{"formula": "InAl3As4(11-20) surface", "sg": "P3m1", "case": "film 4.1 angstroms in thickness", "xc": "GLLB-SC", "computed minimum vertical band gap [eV]": 3.642}
{"formula": "SrAl2Ge2O8(11-20) surface", "sg": "P-3", "case": "film 8.0 angstroms in thickness", "xc": "LDA", "computed minimum vertical band gap [eV]": 1.834}
{"formula": "Cd3Hg2S4Se(1 0 0) surface", "sg": "I-4m2", "case": "film 4.2 angstroms in thickness", "xc": "LDA", "computed minimum vertical band gap [eV]": 1.488}
{"formula": "zinc blende CdSe(1 1 0) surface", "case": "film 4.3 angstroms in thickness", "xc": "PBE0@PBE", "computed minimum vertical band gap [eV]": 3.436, "measured": "bulk CdSe (zincblende, F-43m): band gap = 1.7 eV (300 K)"}